Simulation summary

## ordered Si<sub>0.75</sub>Ge<sub>0.25</sub> (space group Imm2, no. 44), carbon-on-germanium substitution (C<sub>Ge</sub>), 1 in every 8 substituted
r²SCAN results
calculated energy separation between the highest filled and lowest empty states: 0.000 eV

## w-BN (space group P6<sub>3</sub>mc, no. 186), (10-10) slab, thickness t = 4.4 Å
non-SCC DFTB+LJ (tight binding) results
specific surface energy: -1.2 J/m^2

## InGaO<sub>3</sub> (space group R32, no. 155)
PBE0@PBE results
calculated widest gap in the density of states around E<sub>F</sub>: 3.950 eV
calculated energy separation between the highest filled and lowest empty states: 3.950 eV
lab value: InGaO3 (β-Ga2O3 type, C2/m): band gap 3.3 eV (approximate)

## CrB-type ZrNi, (001) slab, thickness t = 6.1 Å
GGA-PBE results
nearest-neighbor distance averaged over all atoms: 2.581 angstrom
z<sub>max</sub> − z<sub>min</sub> of the slab's atomic positions: 3.877 angstrom
smallest interatomic separation: 2.570 angstrom

## CuRu<sub>3</sub> (space group Pm-3m, no. 221), (111) slab, thickness t = 4.3 Å
GGA-PBE results
magnetization M: 0.3 μB per atom

## Mo<sub>4</sub>SSe<sub>3</sub>Te<sub>4</sub> (space group P3m1, no. 156), antimony-on-tellurium substitution (Sb<sub>Te</sub>) (site 3 of 4), 1 in every 12 substituted
PBE+D3(BJ) results
unit-cell edge length a: 3.362 angstrom
lattice parameter c: 26.17 angstrom
⟨d<sub>NN</sub>⟩ (dopant site, 3-fold coordination): 2.772 angstrom
volume change per atom: -0.808 %

## W<sub>4</sub>Cr (space group R-3m, no. 166)
GGA-PBE results
ΔE<sub>f</sub>: 0.1 eV atom⁻¹

## CrSiTeS<sub>2</sub>, sheet
LDA results
remark: not the ground state
E<sub>vac</sub> − E<sub>CBM</sub>: 4.8 eV

## WSTe (space group P-3m1, no. 164), sheet, layer count 3
PBE+D3(BJ) results
effective mass of electrons: 0.69 m_0

## PbSnSSe (space group R3m, no. 160), antimony-on-lead substitution (Sb<sub>Pb</sub>), 1 in every 7 substituted
GGA-PBEsol results
substitution energy E<sub>sub</sub>: 1.1 eV

## TiVO<sub>4</sub> (space group Pmn2<sub>1</sub>, no. 31), (100) slab, thickness t = 5.6 Å
MACE-MPA-0 (machine-learned potential) results
specific surface energy: 0.3 J/m^2

## LiBiCl4 (space group C2/m), sheet, 2 layers
PBE+D3(BJ) results
nearest-neighbor distance averaged over all atoms: 2.631 angstrom
z<sub>max</sub> − z<sub>min</sub> of the atomic positions: 9.062 angstrom
mean interlayer d-spacing: 5.933 angstrom

## TaMo<sub>2</sub>SnS<sub>8</sub> (space group P-6m2, no. 187)
LDA results
ΔE<sub>f</sub>: -0.8 eV atom⁻¹

## Al<sub>2</sub>B<sub>3</sub>As<sub>3</sub>P<sub>2</sub> (space group Cm, no. 8)
PET-MAD-S 1.6+D3(BJ) (machine-learned potential) results
atomic volume: 16 A^3/atom

## InAlSb2 (space group R3m), S substituting for Sb (next to 3 Al and 1 In), 1 in 14
PBE+D3 results
remark: doubtful: it includes the strain energy of another functional's geometry
substitution energy E<sub>sub</sub>: 0.0 eV

## BiSbS<sub>3</sub> (space group Cm, no. 8)
r2SCAN+D3(BJ) results
atomic volume: 26 A^3/atom

## Ta, (111) film, with a thickness of about 13 Å
GGA-PBE results
WF: 3.8 eV

## ordered W<sub>0.5</sub>Mo<sub>0.5</sub> (space group C2/m, no. 12), (100) slab, thickness t = 4.4 Å
GGA-PBEsol results
specific surface energy: 3.2 J/m^2

## CdInAlO4 (space group R3m), (11-20) surface, 8.4 Å film
GGA-PBEsol results
ionization energy: 5.9 eV

## ZrGeO<sub>4</sub> (space group I4<sub>1</sub>/a, no. 88), (001) slab, thickness t = 7.9 Å
HSE06@PBE results
calculated direct band gap: 5.936 eV

## CoNiSi (space group Pmn2<sub>1</sub>, no. 31)
GGA-PBE results
electronic DOS in a window of about ±0.4 eV centered on the Fermi energy: 0.755 states/eV per atom

## Li<sub>2</sub>AgAuO<sub>2</sub> (space group Fmmm, no. 69)
SevenNet-0 (machine-learned potential) results
bulk modulus: 54 GPa

## CoAl<sub>3</sub> (space group P4/mmm, no. 123), neutral aluminum vacancy (V<sub>Al</sub>) (13-fold site), supercell of 32 atoms, under cobalt-rich conditions
MACE-MPA-0 (machine-learned potential) results
E<sub>form</sub>: 1.5 eV

## ilmenite NaNbO<sub>3</sub>, (10-11) slab, thickness t = 13.4 Å
GGA-PBE results
ionization energy: 6.5 eV

## rhombohedral MoB<sub>2</sub>, neutral hydrogen interstitial (H<sub>i</sub>), 24-site supercell
r²SCAN results
electronic DOS in a window of about ±0.4 eV centered on the Fermi energy: 0.257 states/eV per atom

## SrPbHfZrO<sub>6</sub> (space group R3m, no. 160)
GGA-PBE results
hole effective mass m<sub>h</sub>* harmonically averaged over directions: 1.579 m_0
Γ-point frequency of the computational cell's topmost phonon branch: 803.0 1/cm

## Ba<sub>2</sub>TiNbO<sub>6</sub> (space group P4/mmm, no. 123)
GGA-PBE results
unit-cell edge length a: 4.085 angstrom
lattice parameter c: 8.167 angstrom

## LiAgTa<sub>2</sub>O<sub>6</sub> (space group R3, no. 146), tin-on-tantalum substitution (Sn<sub>Ta</sub>) (site 1 of 2), 1 in every 8 substituted
GGA-PBEsol results
remark: doubtful
net spin magnetization integrated over the cell: 1 μB

## ordered Hf<sub>0.5</sub>Ti<sub>0.5</sub>Si<sub>2</sub> (space group Pm, no. 6)
SevenNet-0 (machine-learned potential) results
atomic volume: 16 A^3/atom

## ordered In<sub>0.25</sub>Ga<sub>0.75</sub>N (space group Pm, no. 6), neutral nitrogen vacancy (V<sub>N</sub>) (site 4 of 4), pure-element reservoirs, 32-atom supercell
MACE-MPA-0 (machine-learned potential) results
E<sub>form</sub>: 1.8 eV

## CoNiSi<sub>4</sub> (space group R-3m, no. 166), (10-10) slab, thickness t = 4.4 Å
GGA-PBEsol results
nearest-neighbor distance averaged over all atoms: 2.251 angstrom
z<sub>max</sub> − z<sub>min</sub> of the slab's atomic positions: 3.118 angstrom
smallest interatomic separation: 2.223 angstrom

## ZrSnS<sub>4</sub> (space group P2/m, no. 10), sheet, layer count 3
HSE06 results
E<sub>vac</sub> − E<sub>CBM</sub>: 6.3 eV